Simulation summary

orthorhombic GaAl4As5 [Imm2, #44] by PBE+D3 → energy of formation -0.5 eV/atom